Computed values

formula; case; functional; remark; log10(equilibrium coverage) of the molecularly adsorbed species at 250 °C, as a fraction of sites and with reactions neglected
a-SiO2 with a surface OH coverage of 4.1 per nm²; (benzene)(1,3-cyclohexadiene)ruthenium adsorbed, 1.45 nm² supercell, gas pressure 10 Pa; transition-state theory on rev-vdW-DF2//r²SCAN+rVV10; "not checked against measurements; one patch of a glass that a learned potential made; the slab has a lower form"; -5.7
amorphous Si3N4 with surface densities of 4.3 NH2 and 4.3 NH per nm²; "tetrakis(dimethylamido)hafnium adsorbed on a full inhibitor layer of dichlorodimethylsilane (bound by SiMe2Cl2 + H* → SiC2H6Cl* + HCl; 2.6 per nm²), 1.16 nm² supercell, gas pressure 10 Pa"; transition-state theory on HSE06-D3(BJ)//r²SCAN+rVV10; "not checked against measurements; one patch of a glass that a learned potential made; the slab has a lower form; with estimated vibrations"; -8.2
surface-chlorinated (-111)-oriented monoclinic HfO2 carrying 2.3 terminally bound and 6.9 bridge-bonded Cl per nm²; (dimethylamino)trimethylsilane adsorbed, 1.31 nm² supercell, gas pressure 10 Pa; transition-state theory on optB88-vdW//r²SCAN+rVV10; "not checked against measurements; includes the strain of a crowded layer"; -7.7
bare Ru(0001); "(1,3-cyclohexadiene)(p-cymene)ruthenium adsorbed on a full inhibitor layer of acetylacetone (enol) (bound by Hacac → C5H7O2* + ½ H2; 2.5 per nm²), 1.57 nm² cell, gas at 10 Pa"; transition-state theory on rev-vdW-DF2//r²SCAN+rVV10; "not checked against measurements; with estimated vibrations"; -7.3
a-Al2O3 with a surface OH coverage of 7.2 per nm²; AsH3 adsorbed, 1.11 nm² supercell, gas pressure 10 Pa; transition-state theory on HSE06-D3(BJ)//r²SCAN+rVV10; "not checked against measurements; one patch of a glass that a learned potential made; the slab has a lower form"; -7.1
bare W(110); "(cyclopentadienyl)tris(dimethylamido)hafnium adsorbed on a full inhibitor layer of isopropanol (bound by iPrOH → C3H7O* + ½ H2; 4.0 per nm²), 1.48 nm² cell, gas at 10 Pa"; transition-state theory on rev-vdW-DF2//r²SCAN+rVV10; "not checked against measurements; with estimated vibrations"; -9.7